Computed values

chalcopyrite BeSiAs₂, neutral Si vacancy (VSi), 32-atom host supercell, chemical potentials taken from the elemental phases by PET-OMat-S (machine-learned potential) (remark: doubtful: the cell, or its vacuum, may be too small for this result) -> defect formation energy 2.5 eV
Ta2Nb4N3 (C2/m) by PBEsol -> density 10.88 g/cm³, mean distance to the nearest neighbour 2.141 Å, lattice constant a 5.274 Å, lattice constant b 9.090 Å, lattice constant c 4.940 Å, β of the conventional cell 90.06 °
MgCd₂O₃ (Cm, no. 8) by SevenNet-0 (machine-learned potential) -> volume 15 Å³ per atom
TaWCN (Pmm2, no. 25), Bi-for-Ta substitution (BiTa), dopant: Bi, 12.5% by r2SCAN -> density of states within about 0.4 eV of the Fermi level 0.151 states/eV per atom
perovskite KMgF₃, Zn-for-Mg substitution (ZnMg), 1 out of 7 by revPBE (remark: doubtful: it includes the strain energy of another functional's geometry) -> substitution energy 3.4 eV
HfZr₂TiN₂ (Amm2, no. 38) by PET-OMAD-S (machine-learned potential) -> energy of formation -1.4 eV per atom
LiAg₂Ga (Fm-3m, no. 225) by PBEsol -> density of states within about 0.4 eV of the Fermi level 0.293 states/eV per atom
ordered AlP₀.₅As₀.₅(11-20) (R3m, no. 160), 17.7 Å thick layer by PBEsol+D3(BJ) -> calculated band gap 0.9 eV
w-BN(10-10) (P6₃mc, no. 186), 6.6 Å thick layer by vdW-DF2 (remark: doubtful: it includes the strain energy of another functional's geometry) -> surface energy -0.9 J/m²
ordered Ge₀.₅Si₀.₅O₂ (C222₁, no. 20), neutral Si vacancy (VSi), periodic cell with 24 atoms by HSE06@PBE (remark: doubtful) -> calculated widest gap near the Fermi level 2.423 eV
MnCo (Pm-3m, no. 221) by r2SCAN -> net moment 2.0 μB per atom
ordered Mg₀.₅Zn₀.₅Se(11-20) (P3m1, no. 156), 8.3 Å thick layer by PBEsol -> ionization potential 6.1 eV
ZrTaC₂ (R-3m, no. 166), neutral Zr vacancy (VZr), periodic cell with 28 atoms by optB86b-vdW -> density of states within about 0.4 eV of the Fermi level 0.227 states/eV per atom
SnSeS (P1) by PBE+D3(BJ) -> energy of formation -0.4 eV per atom
Ta₂NbIr (Fm-3m, no. 225), neutral Ta vacancy (VTa), periodic cell with 32 atoms by r2SCAN -> density of states within about 0.4 eV of the Fermi level 0.632 states/eV per atom
PbSiCTe (R3m, no. 160), sheet, 1-layer by HSE06@PBE (remark: doubtful) -> ionization potential 4.7 eV
TiSnGe4Si2O16 (Pmm2) by SCAN -> hole mass (harmonic mean over directions) 1.392 m_e
Sc₂InN₃ (I4/mmm, no. 139), neutral Sc vacancy (VSc), 30-atom host supercell, chemical potentials taken from the elemental phases by LDA (remark: doubtful: it includes the strain energy of another functional's geometry) -> defect formation energy 9.6 eV
Ca₂Pb₃Sn₃ (P-4m2, no. 115) by RPBE (remark: doubtful: it includes the strain energy of another functional's geometry) -> energy of formation -0.3 eV per atom
LaMgSi(110) (I4₁md, no. 109), 4.6 Å thick layer by LDA -> surface energy 1.1 J/m²
HfSiO₄(110) (F-43m, no. 216), 5.8 Å thick layer by PBE -> ionization potential 5.3 eV
Cs₂AgSbCl₆ (I4/mmm, no. 139), S-for-Cl substitution (SCl), 1 out of 18 by PBE (remark: doubtful: it includes the strain energy of another functional's geometry) -> substitution energy 2.1 eV
4H-SnS₂, sheet, N = 3 layers by HSE06 -> electron affinity 5.0 eV [experimental value: SnS2 (P-3m1): electron affinity = 4.16 eV (single crystal, 300 K, slight surface contamination, possible band bending, XPS and IPES)]
GaAlInH₉ (P3m1, no. 156) by AM05 -> calculated band gap 0.0 eV